Simulation summary

Task: estimate the r2SCAN result for La4Se3SO4 (Cm, #8) (remark: doubtful: it includes the strain energy of another functional's geometry).
Answer: mixing energy relative to LaSO and LaSeO in the Cmce structure 3.627 meV/atom